Simulation summary

compound  symmetry  system  functional  result
Nb12WO33  C2  (10-1) surface  r²SCAN  H2O adsorption energy at a metal or metalloid cation site -1.16 eV; NH3 adsorption energy at a metal or metalloid cation site -1.16 eV; relative energy of adsorption ΔE_ad(H2O) − ΔE_ad(NH3) at a surface metal or metalloid ion 0.00 eV
monoclinic Ga15AgGe4Sb8Te4  Cm, no. 8  (31-1) surface plane  r2SCAN+rVV10  surface energy σ 0.7 J m⁻²